CaNi2O5 (Pmmn), (100) surface, 7.2 Å film; PBEsol; surface energy 0.35 J/m2
(101) PdAuIn₄ surface (P4/mmm), 11.1 Å thick layer; PET-OMat-S (machine-learned potential); surface energy 0.53 J/m2
(112̄0) KBiSeTe surface (R3m), 6.6 Å thick layer; r²SCAN; surface energy 0.44 J/m2
LaNiGe2 (Pnma), (001) surface, 15.7 Å film; r²SCAN; surface energy 1.23 J/m2
(111) Te surface (Pm3̄m), 10.9 Å thick layer; r2SCAN+D3(BJ)+SOC (remark: doubtful: the cells may differ in a second way, such as a distortion that only some of them made, so their differences needn't come from the stated change); surface energy 0.37 J/m2
(101̄0) Ca₂CdO₃ surface (P3̄m1), 8.8 Å thick layer; r²SCAN; surface energy 1.97 J/m2
(110) Mn₂FePdNi₂ surface (P4mm), 7.7 Å thick layer; BEEF-vdW (remark: doubtful: it includes the strain energy of another functional's geometry); surface energy 1.66 J/m2
(100) Au₃AgSn₂ surface (Cmcm), 12.0 Å thick layer; r2SCAN+SOC (remark: doubtful: it includes the strain energy of another functional's geometry); surface energy 0.62 J/m2
(100) K₂CdSiTe₄ surface (I4̄2m), 4.2 Å thick layer; PET-OMAD-S (machine-learned potential); surface energy 0.19 J/m2
(112̄0) InSbO₃ surface (R3m), 5.9 Å thick layer; PBEsol (remark: doubtful: the cells may differ in a second way, such as a distortion that only some of them made, so their differences needn't come from the stated change); surface energy 0.84 J/m2
Ti6O (Cmmm), (010) surface, 8.1 Å film; WC (remark: doubtful: it includes the strain energy of another functional's geometry); surface energy 2.89 J/m2
(110) V₄MnAl surface (P4/mmm), 4.2 Å thick layer; HSEsol (remark: doubtful: it includes the strain energy of another functional's geometry); surface energy 2.66 J/m2
(100) KTlS surface (P2₁/m), 22.2 Å thick layer; HSE06; surface energy 0.15 J/m2
(112̄0) Mn₂SnF₆ surface (P3̄1m), 11.1 Å thick layer; LDA (remark: doubtful: it includes the strain energy of another functional's geometry); surface energy 0.45 J/m2
(100) Cu₂CdSiS₄ surface (I4̄2m), 13.5 Å thick layer; HSE06; surface energy 0.82 J/m2
(110) HfZrAg surface (I4mm), 11.3 Å thick layer; r²SCAN; surface energy 1.95 J/m2
(111) vacancy-ordered double perovskite Rb₂ZrCl₆ surface, 5.8 Å thick layer; r2SCAN+rVV10; surface energy 0.15 J/m2
(100) AgCuTeO surface (P4/nmm), 3.8 Å thick layer; r²SCAN; surface energy 0.30 J/m2
(100) AgCd₂AlS₄ surface (I4̄2m), 11.5 Å thick layer; LDA (remark: doubtful: it includes the strain energy of another functional's geometry); surface energy 0.79 J/m2
(101̄0) Zr₃Co₂Cu₃ surface (P6̄2m), 17.0 Å thick layer; MACE-MPA-0 (machine-learned potential); surface energy 2.08 J/m2
SrCaAu2Ga2 (P-3m1), (11-20) surface, 6.8 Å film; PET-MAD-S 1.6 (machine-learned potential); surface energy 0.99 J/m2
La2GeS5 (Pbam), (100) surface, 7.7 Å film; HSE12 (remark: doubtful: it includes the strain energy of another functional's geometry); surface energy 0.37 J/m2
(101) WSi surface (P4/nmm), 11.0 Å thick layer; rev-vdW-DF2 (remark: doubtful: it includes the strain energy of another functional's geometry); surface energy 2.85 J/m2
(100) LaAg₃Al surface (I4mm), 6.4 Å thick layer; PET-OMAD-S (machine-learned potential); surface energy 0.99 J/m2